DFT results

[harmonic transition-state theory on rev-vdW-DF2] Cl-transfer step from adsorbed MoOCl2 to the Mo(321) surface, MoOCl2* → MoOCl* + Cl* (remark: this method missed its lab check on barriers; no saddle, as the path falls straight to the products): log₁₀ of the forward rate constant k_f (s⁻¹) at 200 °C = 13.0, log₁₀ of the forward rate constant k_f (s⁻¹) at 300 °C = 13.0, log₁₀ of the forward rate constant k_f (s⁻¹) at 400 °C = 12.9, log10 of the reverse rate constant in s⁻¹ at 300 °C, per site at unit coverages = 6.9
[harmonic transition-state theory on optB88-vdW//rev-vdW-DF2] SiHOC(CF3)(CHC(CF3)(O))* → SiOC(CF3)(CHC(CF3)(O))* + H* on Ru(0001) (remark: the same calculation in rev-vdW-DF2 missed its lab check on barriers): log₁₀ of the forward rate constant k_f (s⁻¹) at 200 °C = 11.8, log₁₀ of the forward rate constant k_f (s⁻¹) at 300 °C = 12.1, log₁₀ of the forward rate constant k_f (s⁻¹) at 400 °C = 12.2, log10 of the reverse rate constant in s⁻¹ at 300 °C, per site at unit coverages = 9.8
[harmonic transition-state theory on rev-vdW-DF2] the reaction Ti(CH3CH(CH2)CH3)(CH3)Cl2* → Ti(CH3C(CH2)CH3)(CH3)Cl2* + H* on Al-terminated γ-TiAl(110) (remark: this method missed its lab check on barriers; further bonds break past the saddle): log₁₀ of the forward rate constant k_f (s⁻¹) at 200 °C = 4.9, log₁₀ of the forward rate constant k_f (s⁻¹) at 300 °C = 6.4, log₁₀ of the forward rate constant k_f (s⁻¹) at 400 °C = 7.4, log10 of the reverse rate constant in s⁻¹ at 300 °C, per site at unit coverages = 6.7
[harmonic transition-state theory on optB88-vdW//rev-vdW-DF2] reaction CHCHCCHC* + O* → CCHCCHC* + OH* on the Rh(111) surface (remark: the same calculation in rev-vdW-DF2 missed its lab check on barriers): 200 °C forward rate constant per site at unit coverages, log10(k/s⁻¹) = -3.9, 300 °C forward rate constant per site at unit coverages, log10(k/s⁻¹) = -0.9, 400 °C forward rate constant per site at unit coverages, log10(k/s⁻¹) = 1.2, log10 of the reverse rate constant in s⁻¹ at 300 °C, per site at unit coverages = 3.9
[harmonic transition-state theory on rev-vdW-DF2] the reaction IrCl3* + Si(CH3)3* → IrCl2* + SiCl(CH3)3* on Ir(111) (remark: this method missed its lab check on barriers): 200 °C forward rate constant per site at unit coverages, log10(k/s⁻¹) = -2.3, 300 °C forward rate constant per site at unit coverages, log10(k/s⁻¹) = 0.4, 400 °C forward rate constant per site at unit coverages, log10(k/s⁻¹) = 2.3
[harmonic transition-state theory on r2SCAN+rVV10//rev-vdW-DF2] the reaction Ni(acac)2* → Ni(CH3C(O)CC(CH3)O)(acac)* + H* on Al/Ni-terminated NiAl(110) precovered with 1.2 acac per nm², 1.64 nm² cell, acac: acetylacetonate (remark: the same calculation in rev-vdW-DF2 missed its lab check on clean surfaces' barriers; may be too fast, as any rise to the separated fragments isn't counted): log₁₀ of the forward rate constant k_f (s⁻¹) at 200 °C = -8.8, log₁₀ of the forward rate constant k_f (s⁻¹) at 300 °C = -5.4, log₁₀ of the forward rate constant k_f (s⁻¹) at 400 °C = -3.0
[harmonic transition-state theory on r2SCAN+rVV10//rev-vdW-DF2] splitting of chemisorbed SiFI2 into adsorbed SiI2 and a fluorine adatom on Si-terminated MoSi2(112) with the tetragonal structure (remark: the same calculation in rev-vdW-DF2 missed its lab check on barriers; only an estimate, as no saddle converged): log₁₀ of the forward rate constant k_f (s⁻¹) at 200 °C = 7.1, log₁₀ of the forward rate constant k_f (s⁻¹) at 300 °C = 8.0, log₁₀ of the forward rate constant k_f (s⁻¹) at 400 °C = 8.7
[harmonic transition-state theory on r2SCAN+rVV10//rev-vdW-DF2] the reaction CH3CH2CH2CH* → CH3CH2CH2C* + H* on Si-terminated Mo3Si(110) (remark: the same calculation in rev-vdW-DF2 missed its lab check on barriers): log₁₀ of the forward rate constant k_f (s⁻¹) at 200 °C = 9.5, log₁₀ of the forward rate constant k_f (s⁻¹) at 300 °C = 10.1, log₁₀ of the forward rate constant k_f (s⁻¹) at 400 °C = 10.6, log10 of the reverse rate constant in s⁻¹ at 300 °C, per site at unit coverages = 11.2
[harmonic transition-state theory on RPBE//rev-vdW-DF2] CH3OH* ⟶ CH2OH* + H* at the Si-terminated (011) facet of RhSi (MnP structure type, lattice constants b < a < c): log₁₀ of the forward rate constant k_f (s⁻¹) at 200 °C = -3.7, log₁₀ of the forward rate constant k_f (s⁻¹) at 300 °C = -1.0, log₁₀ of the forward rate constant k_f (s⁻¹) at 400 °C = 0.9, log10 of the reverse rate constant in s⁻¹ at 300 °C, per site at unit coverages = 0.1, log10 of the reaction probability per incident gas molecule at 300 °C = -14.9
[harmonic transition-state theory on RPBE//rev-vdW-DF2] the reaction Si(CH3)(CHCH2)* → SiCHCH2* + CH3* on Al-terminated θ-CuAl2(001): log₁₀ of the forward rate constant k_f (s⁻¹) at 200 °C = -1.8, log₁₀ of the forward rate constant k_f (s⁻¹) at 300 °C = 0.8, log₁₀ of the forward rate constant k_f (s⁻¹) at 400 °C = 2.5, log10 of the reverse rate constant in s⁻¹ at 300 °C, per site at unit coverages = 4.5
[harmonic transition-state theory on RPBE//rev-vdW-DF2] elementary step Al(CH3)2Cl* + TiCl4* → Al(CH3)2Cl2* + TiCl3* on Al-terminated Al3Ti(110) (remark: an adsorbate has partly split; close to its periodic image, so may depend on the cell's size): 200 °C forward rate constant per site at unit coverages, log10(k/s⁻¹) = -1.6, 300 °C forward rate constant per site at unit coverages, log10(k/s⁻¹) = 0.8, 400 °C forward rate constant per site at unit coverages, log10(k/s⁻¹) = 2.5
[harmonic transition-state theory on rev-vdW-DF2] the reaction AlClF2* → AlClF* + F* on Al-terminated RuAl(100) (remark: this method missed its lab check on barriers): log₁₀ of the forward rate constant k_f (s⁻¹) at 200 °C = 1.2, log₁₀ of the forward rate constant k_f (s⁻¹) at 300 °C = 3.3, log₁₀ of the forward rate constant k_f (s⁻¹) at 400 °C = 4.8, log10 of the reverse rate constant in s⁻¹ at 300 °C, per site at unit coverages = 8.7, log10 of the reaction probability per incident gas molecule at 300 °C = 0.0
[harmonic transition-state theory on optB88-vdW//rev-vdW-DF2] reaction CH3N* → CH3* + N* on Ru/Si-terminated CsCl-type RuSi(110) (remark: the same calculation in rev-vdW-DF2 missed its lab check on barriers): log₁₀ of the forward rate constant k_f (s⁻¹) at 200 °C = -6.1, log₁₀ of the forward rate constant k_f (s⁻¹) at 300 °C = -2.7, log₁₀ of the forward rate constant k_f (s⁻¹) at 400 °C = -0.3, log10 of the reverse rate constant in s⁻¹ at 300 °C, per site at unit coverages = 2.3
[harmonic transition-state theory on rev-vdW-DF2] TiH(NH)* dissociation to Ti(NH)* + H* on the TiN(100) surface exposing both N and Ti (remark: this method missed its lab check on barriers): log₁₀ of the forward rate constant k_f (s⁻¹) at 200 °C = -1.9, log₁₀ of the forward rate constant k_f (s⁻¹) at 300 °C = 0.8, log₁₀ of the forward rate constant k_f (s⁻¹) at 400 °C = 2.7, log10 of the reverse rate constant in s⁻¹ at 300 °C, per site at unit coverages = 10.3
[harmonic transition-state theory on rev-vdW-DF2] surface reaction SiH3SiH2_ads → SiH3_ads + SiH2_ads at the Ni/Si-terminated (111) surface of NiSi (remark: this method missed its lab check on barriers; the saddle has no imaginary mode on a rigid slab; an earlier saddle may be higher): log₁₀ of the forward rate constant k_f (s⁻¹) at 200 °C = 10.5, log₁₀ of the forward rate constant k_f (s⁻¹) at 300 °C = 10.7, log₁₀ of the forward rate constant k_f (s⁻¹) at 400 °C = 10.8, log10 of the reverse rate constant in s⁻¹ at 300 °C, per site at unit coverages = 6.0
[harmonic transition-state theory on optB88-vdW//rev-vdW-DF2] surface step AlI3* + RhCl3* → AlClI3* + RhCl2* on the Al/Rh-terminated (110) face of RhAl (remark: the same calculation in rev-vdW-DF2 missed its lab check on barriers; close to its periodic image, so may depend on the cell's size; further bonds break past the saddle): 200 °C forward rate constant per site at unit coverages, log10(k/s⁻¹) = 10.6, 300 °C forward rate constant per site at unit coverages, log10(k/s⁻¹) = 10.8, 400 °C forward rate constant per site at unit coverages, log10(k/s⁻¹) = 10.9, log10 of the reverse rate constant in s⁻¹ at 300 °C, per site at unit coverages = 6.3
[harmonic transition-state theory on RPBE//rev-vdW-DF2] Cl loss from adsorbed MoO2(NH)Cl to give MoO2(NH)* and Cl* on β-Mo2N(001) with Mo/N termination (remark: the program warned about an electronic state): log₁₀ of the forward rate constant k_f (s⁻¹) at 200 °C = 11.1, log₁₀ of the forward rate constant k_f (s⁻¹) at 300 °C = 11.4, log₁₀ of the forward rate constant k_f (s⁻¹) at 400 °C = 11.7, log10 of the reverse rate constant in s⁻¹ at 300 °C, per site at unit coverages = 11.3
[harmonic transition-state theory on optB88-vdW//rev-vdW-DF2] decomposition of surface-bound Al(CH3O)(CH3)2 to surface-bound Al(CH3O)(CH3) and CH3 on aluminum-terminated Al3Ta(110) (remark: the same calculation in rev-vdW-DF2 missed its lab check on barriers; only an estimate, as no saddle converged): log₁₀ of the forward rate constant k_f (s⁻¹) at 200 °C = 12.2, log₁₀ of the forward rate constant k_f (s⁻¹) at 300 °C = 12.4, log₁₀ of the forward rate constant k_f (s⁻¹) at 400 °C = 12.5, log10 of the reverse rate constant in s⁻¹ at 300 °C, per site at unit coverages = 12.7, log10 of the reaction probability per incident gas molecule at 300 °C = 0.0
[harmonic transition-state theory on r2SCAN+rVV10//rev-vdW-DF2] the reaction CH3C(C)O* → CH3CC* + O* on Cu(111) (remark: the same calculation in rev-vdW-DF2 missed its lab check on barriers): log₁₀ of the forward rate constant k_f (s⁻¹) at 200 °C = 1.7, log₁₀ of the forward rate constant k_f (s⁻¹) at 300 °C = 3.6, log₁₀ of the forward rate constant k_f (s⁻¹) at 400 °C = 5.0, log10 of the reverse rate constant in s⁻¹ at 300 °C, per site at unit coverages = 3.6
[harmonic transition-state theory on optB88-vdW//rev-vdW-DF2] the reaction COH* → OH* + C* on Si-terminated C54-TiSi2(111) (remark: the same calculation in rev-vdW-DF2 missed its lab check on barriers): log₁₀ of the forward rate constant k_f (s⁻¹) at 200 °C = 10.5, log₁₀ of the forward rate constant k_f (s⁻¹) at 300 °C = 10.8, log₁₀ of the forward rate constant k_f (s⁻¹) at 400 °C = 11.1
[harmonic transition-state theory on optB88-vdW//rev-vdW-DF2] the reaction H2* → 2 H* on Co(0001) (remark: the same calculation in rev-vdW-DF2 missed its lab check on barriers; a stray imaginary mode, so a lower structure may lie near; it probably has a faster way to split; DFT didn't follow the whole path): log₁₀ of the forward rate constant k_f (s⁻¹) at 200 °C = 12.3, log₁₀ of the forward rate constant k_f (s⁻¹) at 300 °C = 12.7, log₁₀ of the forward rate constant k_f (s⁻¹) at 400 °C = 13.0, log10 of the reverse rate constant in s⁻¹ at 300 °C, per site at unit coverages = 6.8, log10 of the reaction probability per incident gas molecule at 300 °C = -0.3
[harmonic transition-state theory on rev-vdW-DF2] reaction Co(Cp)* → Co(cyclo[CCHCHCHCH])* + H* on Si-terminated CoSi2(111) (remark: this method missed its lab check on barriers): log₁₀ of the forward rate constant k_f (s⁻¹) at 200 °C = -6.0, log₁₀ of the forward rate constant k_f (s⁻¹) at 300 °C = -2.7, log₁₀ of the forward rate constant k_f (s⁻¹) at 400 °C = -0.4, log10 of the reverse rate constant in s⁻¹ at 300 °C, per site at unit coverages = 1.4
[harmonic transition-state theory on r2SCAN+rVV10//rev-vdW-DF2] SiCl3CH2CHCH2(ads) → SiCl2CH2CHCH2(ads) + Cl(ads) on Ni-terminated δ-Ni2Si(100) (axes b < a < c) (remark: the same calculation in rev-vdW-DF2 missed its lab check on barriers): log₁₀ of the forward rate constant k_f (s⁻¹) at 200 °C = 7.9, log₁₀ of the forward rate constant k_f (s⁻¹) at 300 °C = 8.7, log₁₀ of the forward rate constant k_f (s⁻¹) at 400 °C = 9.2, log10 of the reverse rate constant in s⁻¹ at 300 °C, per site at unit coverages = -2.8, log10 of the reaction probability per incident gas molecule at 300 °C = 0.0
[harmonic transition-state theory on r2SCAN+rVV10//rev-vdW-DF2] CH3C* dissociation to CH2C* + H* on the CoAl(110) surface exposing both Al and Co (remark: the same calculation in rev-vdW-DF2 missed its lab check on barriers; the slab's lower magnetic state isn't used): log₁₀ of the forward rate constant k_f (s⁻¹) at 200 °C = 7.2, log₁₀ of the forward rate constant k_f (s⁻¹) at 300 °C = 8.1, log₁₀ of the forward rate constant k_f (s⁻¹) at 400 °C = 8.7, log10 of the reverse rate constant in s⁻¹ at 300 °C, per site at unit coverages = 4.7
[harmonic transition-state theory on RPBE//rev-vdW-DF2] decomposition of surface-bound CH2CN(CH2)CH2 to surface-bound CH2CNCH2 and CH2 on silicon-terminated NiSi2(111): log₁₀ of the forward rate constant k_f (s⁻¹) at 200 °C = -4.6, log₁₀ of the forward rate constant k_f (s⁻¹) at 300 °C = -1.5, log₁₀ of the forward rate constant k_f (s⁻¹) at 400 °C = 0.7, log10 of the reverse rate constant in s⁻¹ at 300 °C, per site at unit coverages = 3.1
[harmonic transition-state theory on optB88-vdW//rev-vdW-DF2] surface reaction Al(C2H5)3I_ads → Al(C2H5)2I_ads + C2H5_ads at the Al/Sc-terminated (111) surface of Al3Sc (remark: the same calculation in rev-vdW-DF2 missed its lab check on barriers; no saddle, as the path falls straight to the products): log₁₀ of the forward rate constant k_f (s⁻¹) at 200 °C = 6.4, log₁₀ of the forward rate constant k_f (s⁻¹) at 300 °C = 7.3, log₁₀ of the forward rate constant k_f (s⁻¹) at 400 °C = 7.9
[harmonic transition-state theory on r2SCAN+rVV10//rev-vdW-DF2] splitting of chemisorbed SiI2 into adsorbed SiI and an iodine adatom on Si-terminated WSi2(112) with the tetragonal structure (remark: the same calculation in rev-vdW-DF2 missed its lab check on barriers; a pose with a barely broken bond is lower; the saddle is mainly another motion than the bond's breaking): log₁₀ of the forward rate constant k_f (s⁻¹) at 200 °C = 11.2, log₁₀ of the forward rate constant k_f (s⁻¹) at 300 °C = 11.4, log₁₀ of the forward rate constant k_f (s⁻¹) at 400 °C = 11.5
[harmonic transition-state theory on optB88-vdW//rev-vdW-DF2] surface reaction Ta(NH2)Cl3(a) → Ta(NH2)Cl2(a) + Cl(a) on the N termination of ε-TaN(10-11) (remark: the same calculation in rev-vdW-DF2 missed its lab check on barriers; no saddle was found on the path): log₁₀ of the forward rate constant k_f (s⁻¹) at 200 °C = 13.0, log₁₀ of the forward rate constant k_f (s⁻¹) at 300 °C = 13.1, log₁₀ of the forward rate constant k_f (s⁻¹) at 400 °C = 13.1, log10 of the reverse rate constant in s⁻¹ at 300 °C, per site at unit coverages = 7.6
[harmonic transition-state theory on RPBE//rev-vdW-DF2] surface reaction CHOH_ads → CH_ads + OH_ads at the Co/Si-terminated (100) surface of CoSi: log₁₀ of the forward rate constant k_f (s⁻¹) at 200 °C = 4.0, log₁₀ of the forward rate constant k_f (s⁻¹) at 300 °C = 5.6, log₁₀ of the forward rate constant k_f (s⁻¹) at 400 °C = 6.7, log10 of the reverse rate constant in s⁻¹ at 300 °C, per site at unit coverages = -2.6
[harmonic transition-state theory on r2SCAN+rVV10//rev-vdW-DF2] surface reaction PtCl(CO)(a) → PtCl(a) + CO(a) over Si-terminated PtSi(011) (axes b < a < c) (remark: the same calculation in rev-vdW-DF2 missed its lab check on barriers): log₁₀ of the forward rate constant k_f (s⁻¹) at 200 °C = -2.6, log₁₀ of the forward rate constant k_f (s⁻¹) at 300 °C = 0.1, log₁₀ of the forward rate constant k_f (s⁻¹) at 400 °C = 2.0, log10 of the reverse rate constant in s⁻¹ at 300 °C, per site at unit coverages = 9.3